{"formula": "NbHgO3", "sg": "No. 147", "xc": "r2SCAN+rVV10", "calculated density [g/cm³]": 6.28, "energy relative to competing phases [meV/atom]": 87, "cohesion energy [eV per atom]": 5.32}
{"formula": "PdNiLu2", "sg": "No. 123", "xc": "r²SCAN", "r2SCAN logarithmically averaged phonon energy ħω_log [meV]": 10.4, "twice the first moment of the Eliashberg function α²F(ω) in r2SCAN [meV²]": 39}
{"formula": "Cs2BeTiO4", "sg": "F-43m", "xc": "r2SCAN, static, by perturbation theory", "powder-averaged static SHG coefficient [pm/V]": 4.04, "max. static d_eff (all polarizations parallel) [pm/V]": 5.52}
{"formula": "KTaN2", "sg": "Pna21", "xc": "r²SCAN", "net spin moment [Bohr magnetons per atom]": 0.00}